Computed values

α-yttrium sulfide fluoride, F_i defect by r2SCAN with HSE06 band edges -> FWHM at room temperature of the luminescence from hole capture by a centre of charge -1 0.50 eV
dipotassium tritelluride (Pnma, orthorhombic), Sb_Te defect, site 4c at 0.38 0.25 0.19 by r2SCAN+rVV10 with HSE06 band edges (remark: further charges may be stable) -> FWHM at room temperature of the luminescence from hole capture by a centre of charge -1 0.27 eV
YWN3 (C2/c, monoclinic), N_i defect by r2SCAN with HSE06 band edges (remark: further charges may be stable) -> FWHM at room temperature of the luminescence from hole capture by a centre of charge -1 0.58 eV
monoclinic HfO2 (P21/c), interstitial K by HSE06 (remark: further charges may be stable) -> FWHM at room temperature of the luminescence from hole capture by a centre of charge 0 0.51 eV
tritin tetraoxide (P42/mbc, tetragonal), V_O defect, site 8g at 0.33 0.83 0.25 by r2SCAN with HSE06 band edges (remark: further charges may be stable) -> emission linewidth at room temperature for electron capture by the +1 charge state 0.49 eV
cubic BaF2 (Fm-3m), O on F's site by r2SCAN with HSE06 band edges -> FWHM at room temperature of the luminescence from hole capture by a centre of charge -1 0.64 eV
Cu2HfSe3 (C2/m), Se vacancy, site 4i at 0.42 0 0.65 by r2SCAN with HSE06 band edges -> FWHM at room temperature of the luminescence from hole capture by a centre of charge +1 0.34 eV
Rb2AgAs3Se6 (P21/c, monoclinic), Sr_Ag defect by r2SCAN+rVV10 with HSE06 band edges (remark: further charges may be stable) -> FWHM at room temperature of the luminescence from hole capture by a centre of charge -1 0.44 eV